compound	space group	system	theory	remark	result
zinc-blende ZnSe	F-43m	Pt substituting for Zn, 1 in 16	OFR2	-	total magnetization of the cell 2 μ_B; maximum local spin moment 0.817 μ_B
trigonal NiCo2Rh	P3m1, trigonal	-	SevenNet-0 (machine-learned potential)	-	compression modulus 220 GPa
AlNaP2Se6	-	two-dimensional (2D) nanosheet	r²SCAN	-	electron affinity (EA) 3.8 eV
cubic CaB12Sn	Fm-3m, cubic	B-site N, 1 out of 48	r²SCAN	-	cell parameter a 8.321 angstrom; average distance from the dopant site to its 5 nearest neighbors 1.682 angstrom; atomic volume change ΔΩ/Ω0 -0.440 %
orthorhombic Sn5Ca3	Cmcm, orthorhombic	-	SevenNet-0 (machine-learned potential)	-	volume per atom 28 Å3/atom
Sr3Au2Ga4	C2/m	(010) surface, 6.7 Å film	HSEsol	doubtful: it includes the strain energy of another functional's geometry	surface energy per unit area 0.9 J m-2
NpB12	Fm-3m	(001) surface, 3.7 Å film	r²SCAN	-	electronic density of states near the Fermi level (within about 0.2 eV) 0.400 states/eV per atom; spin polarization near the Fermi level 30.47 %; maximum local spin moment 3.378 μ_B
triclinic VZnSc2O6	P1, triclinic	O-site F (site 3 of 6), 1 out of 18	r2SCAN+rVV10	-	total magnetization of the cell 4 μ_B; maximum local spin moment 1.550 μ_B
B8 AlP	-	-	PBEsol	doubtful	electronic density of states near the Fermi level (within about 0.4 eV) 0.210 states/eV per atom
cubic Cu4AuRh	F-43m, cubic	neutral Cu vacancy, supercell size: 24 atoms, reference: pure elements	OFR2	doubtful: it includes the strain energy of another functional's geometry	energy of formation 0.6 eV
rhombohedral FeLaO3	-	La-site Ca, with 12.5% calcium	PBEsol	-	electronic density of states near the Fermi level (within about 0.4 eV) 0.502 states/eV per atom; spin polarization near the Fermi level -63.63 %; total magnetization of the cell 23.55 μ_B; maximum local spin moment 2.515 μ_B
tetragonal Ni2Co4Ru	I4mm, tetragonal	-	rVV10	-	net spin moment 0.9 μB/atom
monoclinic V2PdS2Se4	C2/m, monoclinic	neutral Se vacancy (3-fold site), periodic cell with 27 atoms	SCAN+rVV10	-	electronic density of states near the Fermi level (within about 0.4 eV) 0.309 states/eV per atom; spin polarization near the Fermi level 26.15 %; total magnetization of the cell 2.531 μ_B; maximum local spin moment 1.043 μ_B
Zn2PBr	I-42d	-	PBEsol+D3(BJ)	-	E_form -0.4 eV per atom
NiS6F2	C2/m	Pd substituting for Ni, 1 in 4	rVV10	not the ground state	average distance from the dopant site to its 6 nearest neighbors 2.805 angstrom; atomic volume change ΔΩ/Ω0 4.490 %
orthorhombic Mo3WS2Te6	Imm2, orthorhombic	neutral Te vacancy (next to 3 Mo), periodic cell with 24 atoms	r2SCAN+rVV10	doubtful: the moment doesn't fit the electron count, so bands are partly filled on this k-mesh	total magnetization of the cell 2.125 μ_B; maximum local spin moment 0.670 μ_B